Simulation summary

Within LAK, ordered Sc0.5Al0.5N (001) (space group I41/amd) (6.3 Å slab) is found to have an IP of 3.98 eV. Within DFT (r2SCAN), the (001) surface of marcasite FeTe2 (space group Pnnm) (9.7 Å film) (remark: doubtful) is found to have an IP of 4.89 eV. Within DFT-PBEsol, an isolated sheet of Ge1 P6 Si3 Sn2 (remark: doubtful) is found to have an IP of 5.61 eV. Within DFT-PBE, an isolated sheet of Mo1 S1 Te1 (remark: doubtful) is found to have an IP of 5.88 eV. An isolated sheet of S3 Sb2 (space group C2/m) (2 monolayers) was studied in PBE+D3(BJ), where its IP equals 5.86 eV. Within DFT (r2SCAN), La1 O3 Y1 (10-10) (space group R32) (6.9 Å slab) is found to have an IP of 4.58 eV. Al1 In1 S3 (10-10) (space group R-3) (7.3 Å slab) was studied in HSE06@PBE, where its IP equals 7.10 eV. Within DFT (LDA), the (10-10) surface of wurtzite CdS (space group P63mc) (7.1 Å film) is found to have an IP of 6.18 eV. Measurements on CdS (P63mc) find an ionisation energy of 7.21 eV. Within HSE03, gamma-CuI (110) (14.7 Å slab) is found to have an IP of 5.43 eV. Experiment gives CuI (F-43m) an ionisation energy of 6 eV (photoemission threshold). Ag1 Hf1 Rb1 Te3 (001) (space group P21/m) (10.0 Å slab) was studied in DFT-PBE, where its IP equals 5.09 eV. The (010) surface of PdSeS (space group P21/c) (5.8 Å film) was studied in DFT-PBEsol, where its IP equals 5.21 eV. A (100)-oriented surface of nadorite (PbSbO2Cl) (8.5 Å slab) was studied in DFT-PBEsol, where its IP equals 5.95 eV.